Simulation summary

compound, space group, method, net spin moment [μB/atom]
SrMg3Sb2H2, P-3m1, r2SCAN, 0.00